Computed values

HSE06 gives La2PdPtIn2Ga4 (No. 21) an incompressibility of 90 GPa.

optPBE-vdW predicts that Fr2MoAgI6 (No. 225) has an incompressibility of 21 GPa.